Simulation summary

Q: What does DFT (LDA) give for Ni4N (P-43m) (-1% biaxial strain in the (001) plane)?
A: The mean density of states in a window of roughly ±0.2 eV centred on E<sub>F</sub> is 0.861 states/eV per atom, the strain energy E<sub>s</sub> is 0.164 meV atom⁻¹ and the mean biaxial stress (tension positive) is -0.366 GPa.

Q: What does revPBE give for zinc blende indium monoarsenide (No. 216)?
A: The incompressibility is 46 GPa.
Measurements on it find a bulk modulus of 57.9 GPa (zincblende).

Task: estimate the DFT-PBE result for AgTaO3 (Pm-3m).
Answer: average electron effective mass 0.33 m_0

Task: estimate the DFT-PBEsol result for hexagonal Ag3 In3 Y2 (No. 187).
Answer: mean density of states in a window of roughly ±0.2 eV centred on E<sub>F</sub> 0.525 states/eV per atom

Task: estimate the DFT-r2SCAN result for ScGa2N3 (Imm2).
Answer: V/N 12.4 Å³/atom

Q: What does B3LYP give for monoclinic Hf1 S7 Se1 Sn3 (No. 6) (+2% uniaxial deformation along [100], cell otherwise fixed) (remark: doubtful: the step to a band edge, which was taken from another method's bands, may not hold here)?
A: The calculated band gap E<sub>g</sub> is 0.85 eV.

Task: estimate the PET-MAD-S 1.6 (machine-learned potential) result for cubic Ba1 Br1 I1 (No. 216) (cell parameters taken from BaClI) (remark: without LO-TO splitting).
Answer: highest-frequency Γ mode without LO–TO splitting 104 1/cm

Task: estimate the DFT-PBE result for CdMnTe2 (P4/mmm) (remark: not the ground state).
Answer: V/N 26.6 Å³/atom

Q: What does DFT-PBE give for monoclinic B1 Ga3 N8 Sc4 (No. 6) (at 3 GPa) (remark: doubtful)?
A: The directionally averaged hole effective mass (harmonic mean) is 1.330 m_0.

Q: What does DFT-PBE give for HfZrSi2O8 (I-4m2)?
A: The V/N is 11.2 Å³/atom.

Task: estimate the SevenNet-l3i5 (machine-learned potential) result for orthorhombic Br5 Cl1 Cs2 Pb2 (No. 42) (biaxial ε<sub>∥</sub> = -2.4%, (010) plane).
Answer: V/N 39.6 Å³/atom

Q: What does DFT-PBE give for orthorhombic Hf1 Ta3 (No. 65) (+3% uniaxial deformation along [001], cell otherwise fixed)?
A: The calculated band gap E<sub>g</sub> is 0.00 eV.

Q: What does DFT-r2SCAN give for Cu2CoSn (Fm-3m) (at 4 GPa) (remark: doubtful: the cells may be in different spin or electronic states, so their differences needn't come from the stated change)?
A: The net magnetic moment μ is 0.42 μB/atom.

Task: estimate the DFT-PBE result for tetragonal Hf1 N3 Nb1 Ta1 (No. 107).
Answer: calculated band gap E<sub>g</sub> 0.00 eV

Task: estimate the WC result for tetragonal Al1 La2 O6 Y1 (No. 123) (remark: doubtful).
Answer: directionally averaged hole effective mass (harmonic mean) 0.673 m_0

Task: estimate the DFT (LDA) result for hexagonal As2 B1 Ni6 (No. 189) (cell parameters taken from Ni<sub>6</sub>BSi<sub>2</sub>).
Answer: mean density of states in a window of roughly ±0.2 eV centred on E<sub>F</sub> 0.179 states/eV per atom

Task: estimate the PET-MAD-S 1.6 (machine-learned potential) result for monoclinic C1 Ge2 Si3 (No. 8).
Answer: formation energy 0.23 eV atom⁻¹

Q: What does r2SCAN+D3(BJ) give for monoclinic Se4 Ti1 Zr1 (No. 10) (biaxial ε<sub>∥</sub> = -0.75%, (100) plane) (remark: doubtful)?
A: The mean density of states in a window of roughly ±0.2 eV centred on E<sub>F</sub> is 0.084 states/eV per atom.

Q: What does DFT-PBE give for tetragonal yttrium tetraboride (No. 127)?
A: The mean density of states in a window of roughly ±0.4 eV centred on E<sub>F</sub> is 0.112 states/eV per atom.

Task: estimate the DFT (LDA) result for Cu3Au-type Pt<sub>3</sub>Ni (remark: not the ground state).
Answer: mean density of states in a window of roughly ±0.2 eV centred on E<sub>F</sub> 1.631 states/eV per atom, spin polarization near E<sub>F</sub> -34.63 % and highest spin magnetic moment among all atomic sites 0.515 μ_B

Q: What does DFT-PBEsol give for monoclinic Hg2 Pb2 Se1 Te3 (No. 6)?
A: The ρ is 8.038 g/cm3, the mean nearest-neighbour distance is 2.840 angstrom, the lattice parameter a is 7.590 angstrom, the b-axis lattice constant is 4.483 angstrom, the cell parameter along the c axis is 7.756 angstrom and the angle between the a and c axes of the conventional cell is 90.13 degrees.

Task: estimate the DFT-PBE result for a freestanding sheet of As1 Bi1 Se2 Te1 (under an in-plane biaxial strain of -2%).
Answer: calculated minimum direct band gap 1.181 eV

Task: estimate the Tersoff (force field) result for GeSi2 (Cm) (+0.75% biaxial strain in the (001) plane).
Answer: V/N 21.0 Å³/atom

Q: What does PET-OMat-S (machine-learned potential) give for trigonal Ge2 Si1 Sn1 (No. 156)?
A: The formation energy is 0.10 eV atom⁻¹.